DFT results

With HSE06, we obtain for Fe2(SeO3)3 (ferric selenite) (P63/m) (remark: in its own antiferromagnetic order) a net moment of 0.0 μB/atom.